MnCo2Sn in P4/mmm was studied in LDA (VWN), where its density of electronic states g(E) within roughly 0.4 eV on either side of the Fermi level equals 0.602 states/eV per atom, its spin polarisation of the electronic states near the Fermi level equals 24.68 % and its maximum spin magnetic moment on a single atom equals 3.080 μ_B. Measurements on MnCo2Sn (L2_1, Fm-3m) find an ordered moment of 4 μB (for Mn).